Computed values

silicon dioxide (SiO2) in P6222 | WC (remark: doubtful: it includes the strain energy of another functional's geometry) | energy relative to the P1 phase: -26.67 meV atom⁻¹
aluminium antimonide (AlSb) in Pa-3 | DFT (LDA) (remark: doubtful: it includes the strain energy of another functional's geometry) | energy relative to the P1 phase: -134.3 meV atom⁻¹